Formula; Symmetry; Theory; Result
W3Lu2Ba6O18; R-3m; r2SCAN meta-GGA; "average Bader volume per Ba atom 22.2 Å3; average Bader volume per Lu atom 11.4 Å3; average Bader volume per W atom 8.6 Å3; average Bader volume per O atom 13.4 Å3"
Bi2Ti4P; I4/mcm; r2SCAN meta-GGA; "average Bader volume per Ti atom 12.2 Å3; average Bader volume per Bi atom 33.3 Å3; average Bader volume per P atom 17.8 Å3"